Calculated properties

Compound  Symmetry  Functional  Remark  Energy of mixing from BaS and SrS in the Fm-3m structure [meV/atom]
ordered Ba0.25Sr0.75S  Pm-3m  DFT-HSE06  doubtful: it includes the strain energy of another functional's geometry  25.19
ordered Ba0.75Sr0.25S  Pm-3m  DFT (LDA)  doubtful: it includes the strain energy of another functional's geometry  25.09